crystal	system	method	remark	log10 of the uptake rate on TiN(100) over that on SiO2 (150 °C)	log10 of the uptake rate on TiN(100) over that on SiO2 (250 °C)	log10 of the uptake rate on TiN(100) over that on SiO2 (350 °C)
bare TiN(100) against amorphous SiO2 terminated by 4.1 OH per nm²	initial uptake of hydridodimethylaluminium with no inhibitor, gas-phase precursor at a pressure of 10 Pa	transition-state theory on r2SCAN+rVV10 (no better than guessing on published processes)	this method missed its lab check on sticking probabilities; first steps on ideal surfaces, not a film's selectivity; one patch of a glass that a learned potential made; the slab has a lower form; this approach missed its lab check on selectivity; uptake on TiN(100) may be too high	0.0	0.0	0.0